DFT results

Bi2Te2O7 in C2/m, monoclinic by derived from r²SCAN and from the RPA on formation and cohesion (on r²SCAN's orbitals) => excess of the RPA's formation energy over the functional's -0.02 eV per atom
ErH2(BH4) in Ibam, orthorhombic by r²SCAN+rVV10 => volume 8 Å³/atom
Cu3WO6 in Pa-3, cubic by r²SCAN+U => largest atomic moment 0.62 μB, magnetisation 0.00 T, lead of parallel spins over the best other order -22 meV per magnetic atom
NiWSiO6 in P21 by r²SCAN+U => largest atomic moment 1.69 μB, magnetisation 0.00 T, lead of parallel spins over the best other order -3 meV per magnetic atom